DFT results

NbHfC₂(10-14) in R-3m was studied in DFT (r2SCAN), where its adsorption energy of N by r2SCAN equals 0.10 eV.

Within DFT (r2SCAN), Ta₂ZrN(001) in P4/nmm (slab: large) is found to have an adsorption energy of N by r2SCAN of 0.92 eV.